HSE06 on r2SCAN geometries run on amorphous indium gallium oxide with an atomic In:Ga ratio of 3:1, O atom (bonded to 4 In; 3.75 Å from the defect) at interstitial H (charge -1; as H on metal; nearest metals In at 1.8 Å, In at 1.9 Å, Ga at 2.8 Å, Ga at 3.0 Å and Ga at 3.7 Å) (remark: such values missed their lab check; a learned potential made the glass; usually not the lowest form at this charge) finished: ¹⁷O quadrupolar coupling constant C_Q = 1.78 MHz
HSE06 on r2SCAN geometries run on reduced-density amorphous InGaZnO4 (ρ = 5.24 g cm⁻³), O atom (bonded to 1 In and 2 Ga; 3.04 Å from the defect) at an O vacancy (charge +2; the missing O was bonded to 1 In and 2 Ga; nearest metals Ga at 1.9 Å, Ga at 2.0 Å, In at 2.6 Å, In at 3.0 Å and Zn at 3.5 Å) (remark: such values missed their lab check; a learned potential made the glass) finished: ¹⁷O quadrupolar coupling constant C_Q = 6.36 MHz
DFT-r2SCAN run on amorphous In-Ga-Zn oxide (In:Ga:Zn = 1:1:2), O atom (bonded to 2 In, 1 Ga and 1 Zn at 1.85 to 2.47 Å), defect-free, quenched sample 3 (remark: such values missed their lab check; a learned potential made the glass) finished: ¹⁷O quadrupolar coupling constant C_Q = 1.27 MHz, electric field gradient asymmetry parameter = 0.61
HSE06 on r2SCAN geometries run on amorphous In-Ga-Zn oxide (In:Ga:Zn = 2:1:3), O atom (bonded to 1 Ga and 2 Zn; 2.39 Å from the defect) at an O vacancy (charge 0; the missing O was bonded to 2 In, 1 Ga and 1 Zn; nearest metals Ga at 1.7 Å, In at 2.1 Å, In at 2.4 Å, Zn at 2.7 Å and Zn at 2.9 Å) (remark: such values missed their lab check; a learned potential made the glass; it may ionize in a larger cell) finished: ¹⁷O quadrupolar coupling constant C_Q = 4.81 MHz
HSE06 on r2SCAN geometries run on amorphous indium gallium oxide with an atomic In:Ga ratio of 1:1, O atom (bonded to 4 In at 2.15 to 2.24 Å), defect-free, quenched sample 4 (remark: such values missed their lab check; a learned potential made the glass) finished: ¹⁷O quadrupolar coupling constant C_Q = 2.85 MHz
DFT-r2SCAN run on amorphous In-Ga-Zn oxide (In:Ga:Zn = 1:4:1), O atom (bonded to 3 Ga at 1.85 to 1.89 Å), defect-free, quenched sample 1 (remark: such values missed their lab check; a learned potential made the glass) finished: ¹⁷O quadrupolar coupling constant C_Q = 4.94 MHz, electric field gradient asymmetry parameter = 0.30
LAK on r2SCAN geometries run on amorphous In-Ga-Zn oxide (In:Ga:Zn = 3:1:2), O atom (bonded to 1 In, 1 Ga and 2 Zn at 1.97 to 2.24 Å), defect-free, quenched sample 5 (remark: such values missed their lab check; a learned potential made the glass) finished: ¹⁷O quadrupolar coupling constant C_Q = 2.81 MHz
HSE06 on r2SCAN geometries run on amorphous 4:2:3 indium-gallium-zinc oxide, O atom (bonded to 2 In and 2 Zn; 3.26 Å from the defect) at an O vacancy holding one H (charge +1; as H on metal; the missing O was bonded to 2 In and 2 Zn; nearest metals In at 2.0 Å, Zn at 2.2 Å, In at 2.3 Å, Zn at 2.6 Å and In at 3.4 Å) (remark: such values missed their lab check; a learned potential made the glass; the sign means little, as η is near 1) finished: ¹⁷O quadrupolar coupling constant C_Q = 0.80 MHz